Simulation summary

GaInSb2 (P3m1), (11-20) surface plane, slab thickness = 8.8 Å / LDA / electron affinity: 4.07 eV
3R-zirconium dichloride, two-dimensional (2D) nanosheet, layer count 5 / LDA (remark: doubtful) / electron affinity: 3.35 eV
cadmium stannate (Cd2SnO4), (010)-cut slab, ~10 Å thick / PBE / electron affinity: 5.21 eV
germanium telluride (GeTe), two-dimensional (2D) nanosheet / PBEsol / electron affinity: 3.45 eV